First-principles data

Crystal	Symmetry	System	Functional	Remark	Result
Cu (111), bare	-	butyltrihydroxysilane adsorbed, 0.88 nm² of surface per supercell	transition-state theory on optB88-vdW//r2SCAN+rVV10	not checked against measurements; crowded by its periodic images	activation energy for molecular desorption from the Arrhenius equation at 250 °C 0.94 eV; log10(k_des/s⁻¹) for molecular desorption at 150 °C 6.9; log10(k_des/s⁻¹) for molecular desorption at 250 °C 9.1; log10(k_des/s⁻¹) for molecular desorption at 350 °C 10.5; log10(k_des/s⁻¹) for molecular desorption at 450 °C 11.5
cleavage of the Mo–O bond by H2O2 (O–O bond retained) in water for the MoO2(OH)-OMoO2OH cluster model of MoO3	-	3 extra explicit H2O, [etchant] = 1 M, incoming ligand coordinates to the metal first	ωB97M-V/SMD//B3LYP-D4	this method missed its lab check; in ωB97M-V/SMD it lies below a neighboring minimum, so is no barrier from that side; includes the metal's uptake of water; the metal may hold too few waters; forms with a further bridge, which can be much lower, were left out	Gibbs free energy of the second transition state (H transfer) relative to the separated reactants at 25 °C 31.0 kJ mol⁻¹
gaseous MgMe(OH)	-	name: hydroxo(methyl)magnesium	binary-encounter-Bethe (BEB) theory on Hartree-Fock orbitals with an ωB97M-V threshold	not checked against measurements	total electron-impact ionization cross section at 10 eV 0.0271 Å²; total electron-impact ionization cross section at 12 eV 0.366 Å²; total electron-impact ionization cross section at 15 eV 1.32 Å²; total electron-impact ionization cross section at 20 eV 3.13 Å²; total electron-impact ionization cross section at 30 eV 5.49 Å²; total electron-impact ionization cross section at 50 eV 7.30 Å²
amorphous HfO2 with 6.7 OH per nm²	-	reaction O-H* + Hf(OtBu)4 → O-Hf(OtBu)3* + tBuOH (Hf(OtBu)4 = tetrakis(tert-butoxo)hafnium) at a full inhibitor layer of butylphosphonic acid (bound by BuPO3H2 + OH* → PC4H10O3* + H2O; 3.3 per nm²), 1.19 nm² cell	HSE06-D3(BJ)//r2SCAN+rVV10	not checked against measurements; from a constrained structure, not a true saddle; one patch of a glass that a learned potential made; other bonds change too	apparent barrier (transition state vs. separated reactants) 6.37 eV; change in transition-state energy due to the inhibitor (inhibited − uninhibited, most favorable site on each) 8.50 eV
Ru(0001)-(2×2) with 0.25 ML of O in hcp sites	-	C atom (bonded to 2 H, C and Ru; one of 2 alike) of intact adsorbed tricarbonyl(2,3-dimethylbutadiene)ruthenium, coverage 0.99 × 10¹⁴ cm⁻²	RPBE ΔSCF on r2SCAN+rVV10 geometries	its lab check passed, but had no case like this; at best metastable, as a reacted form is lower	C 1s core-electron binding energy (CEBE) from E_F on a scale anchored to one measured line 283.75 eV
periclase (magnesium oxide)	-	Cu in an interstitial position (Cu_i), +1 charge state, 1 × 10²⁰ defects per cm³, excluding phonon scattering by free carriers	PBEsol (partly with r2SCAN force constants) + T-matrix and Boltzmann transport	the same calculation in r2SCAN missed its lab check on dopants that give free carriers; the defect's scattering is probably a little low; may not be converged in the phonon mesh; rough, as an atom is too loosely held to be harmonic	κ_L (300 K, massless defect, IFC perturbation only) 33.5 W/(m·K)
the 180° domain wall on (21-30) in wurtzite LiI	-	an IDB* with a kink every 2½ cells, whose step moves those kinks	PBEsol	not checked against measurements	domain wall formation energy per unit area 26.2 mJ/m²; areal energy barrier for rigid domain-wall motion by one step 19.8 mJ/m²; domain-to-domain polarization change, ΔP 44.6 μC/cm2
Hf0.5Zr0.5O2 (Pca2₁) doped with Sn at 6.25% of the cation sublattice	-	ε_biax = -2%, (001) film, one Hf15Zr15Sn2O64 SQS, monodomain, axes: 1 long, 3 along P (P = 0 in fluorite)	r2SCAN+rVV10	not checked against measurements	effective piezoelectric coefficient d33,f of a clamped film along the film normal -2.43 pm/V
amorphous ternary oxide containing indium and zinc in a mole ratio of 1 to 3	-	O atom (neighbours Zn at 1.99 Å (which has 4 O), Zn at 2.04 Å (5 O), Zn at 2.05 Å (5 O), In at 2.14 Å (5 O); 3.56 Å from the defect) at an O vacancy (charge 0; the missing O was bonded to 2 In and 2 Zn; nearest metals In at 1.7 Å, Zn at 2.3 Å, In at 2.5 Å, Zn at 2.6 Å and Zn at 3.1 Å)	LAK on r2SCAN geometries	such values missed their lab check; a learned potential made the glass; it may ionize in a larger cell; includes a lasting rearrangement of the glass	C_Q(¹⁷O) 1.83 MHz; electric field gradient asymmetry parameter 0.51
a-Al2O3 slab with 7.2 surface OH per nm²	-	reaction O-H* + MoO2Br2 → O-MoO2Br* + HBr, A = 1.11 nm², P = 10 Pa	transition-state theory on rev-vdW-DF2//r2SCAN+rVV10	this method missed its lab check on sticking probabilities; includes a surface proton's move; one patch of a glass that a learned potential made; other bonds change too; the slab has a lower form	log10(net TOF / s⁻¹) at 150 °C, without competing reactions 4.2; log10(net TOF / s⁻¹) at 250 °C, without competing reactions 4.1; log10(net TOF / s⁻¹) at 350 °C, without competing reactions 4.1; log10(net TOF / s⁻¹) at 450 °C, without competing reactions 3.9
the gas-phase ion-pair formation e⁻ + CHCl2Br → CCl2Br⁺ + H⁻ + e⁻	-	-	r2SCAN-D4//ωB97X-D3(BJ)	not checked against measurements	0 K thermochemical threshold energy 10.97 eV
a-SiO2 slab with 4.1 surface OH per nm²	-	(cyclopentadienyl)tris(dimethylamido)hafnium adsorbed on a full inhibitor layer of HCOOH (bound by HCOOH + OH* → CHO2* + H2O; 4.1 per nm²), 1.45 nm² of surface per supercell	transition-state theory on ωB97M-V//r2SCAN+rVV10	not checked against measurements; one patch of a glass that a learned potential made; the slab has a lower form; with estimated vibrations	log10(k_des/s⁻¹) for molecular desorption at 150 °C 11.8
Mo(NH)(OH)* → Mo(OH)N* + H* on the Mo/N-terminated β-Mo2N(001) surface	-	-	r2SCAN+rVV10//rev-vdW-DF2	the same calculation in rev-vdW-DF2 missed its lab check	E_a from the adsorbed reactant 1.29 eV
gas-phase dissociative electron attachment e⁻ + InMe2(NH2) → InMe(NH2) + CH3⁻	-	-	B2GP-PLYP-D3(BJ)//ωB97X-D3(BJ)	not checked against measurements	0 K thermochemical threshold energy 2.72 eV
atomic F adsorbed on bare TiN(111), ending in Ti	-	coverage 1.08 per nm²	r2SCAN+rVV10	the slab's magnetism is unchecked; the slab's magnetism is probably much exaggerated	minimum F-Ti distance between adsorbate F and surface Ti 2.12 Å
the reaction C2H2* → 2 CH* on Si-terminated TaSi2(10-12)	-	-	RPBE//rev-vdW-DF2	not checked against measurements	ΔE_r (each adsorbed species calculated separately) -0.33 eV
β-silicon nitride	-	Pt in an interstitial position (Pt_i), minimum-energy configuration at every charge state	r2SCAN	the supercell may bias an open shell's anisotropy; not checked against measurements	minimum eigenvalue of the elastic dipole tensor P(q = +1), electron chemical potential at the VBM (positive for a defect that expands the host) 0.3 eV; middle eigenvalue of the elastic dipole tensor, charge state +1, E_F at the valence band maximum (positive for lattice expansion) 4.3 eV; maximum eigenvalue of the elastic dipole tensor P_ij for q = +1 and E_F = E_VBM (positive = expansive) 13.2 eV
Zn_W point defect in suspended monolayer 2H-WS2	-	-	r2SCAN+rVV10+SOC	such values missed their lab check	(2−/−) thermodynamic transition level above the valence band edge 1.97 eV; (2−/−) thermodynamic transition level below the conduction band edge -0.26 eV; absolute (-1/-2) transition level (vacuum level = 0) -3.75 eV
β-ZrF4(100)	-	reaction Zr(NH2)3* + F* → Zr vacancy + ZrF(NH2)3(g) at a top Zr atom (originally bonded to 6 F), 1.54 nm² cell	HSE06-D3(BJ)//r2SCAN+rVV10	not checked against measurements; a state may be metastable	energy cost of releasing the etch product from the surface into the gas phase 4.19 eV
InGaZnO4 (amorphous, quench rate = 3 K/ps)	-	O atom (neighbours Zn at 1.86 Å (which has 4 O), In at 2.06 Å (6 O), In at 2.09 Å (6 O)), undefected host, quenched structure no. 1	HSE06 ΔSCF on r2SCAN geometries	not checked against measurements; a learned potential made the glass	O 1s binding energy relative to the average for oxygen in the defect-free film -0.59 eV
Σ29 (423)[11-2] symmetric tilt grain boundary in fluorite CoSi2	-	-	r2SCAN + Landauer transport	this method missed its lab check on pure metals' clean boundaries	resistance-area product 1.85 fΩ m²; ⟨R⟩, average electron reflection probability 60.1 %; Landauer conductance per unit cross-sectional area 0.3254 ×10¹⁵ S/m²
electron-impact ion-pair formation from gas-phase TeOF3 giving TeOF2⁺ and F⁻	-	-	CCSD(T)//ωB97X-D3(BJ)	not checked against measurements	0 K thermochemical threshold energy 9.60 eV
hexagonal Y5Si3H	P63/mcm	r2SCAN-relaxed structure	r2SCAN+SOC + Boltzmann transport with a constant mean free path	the same calculation in r2SCAN missed its lab check; a lower, magnetic state may exist; the mean Hall coefficient's sign depends on the scattering that is assumed; so anisotropic that a polycrystal's value can lie far from the mean	ordinary R_H (B ∥ a, B → 0, 295 K) -9.47 ×10⁻¹⁰ m³/C; R_H (ordinary, B → 0, B ∥ c, T = 295 K, negative if electron-like) 28.2 ×10⁻¹⁰ m³/C; orientationally averaged weak-field ordinary Hall coefficient at 295 K 3.10 ×10⁻¹⁰ m³/C
reaction Co(tmeda)(C2H4)Cl* → Co(tmeda)Cl* + C2H4* on Al/Co-terminated CoAl(110)	-	tmeda: tetramethylethylenediamine	r2SCAN+rVV10//rev-vdW-DF2	the same calculation in rev-vdW-DF2 missed its lab check; the energy of spin polarization is rev-vdW-DF2's; a pose with a barely broken bond is lower; may be too high, as its change with spin is borrowed; the slab's lower magnetic state isn't used	E_a from the adsorbed reactant 0.55 eV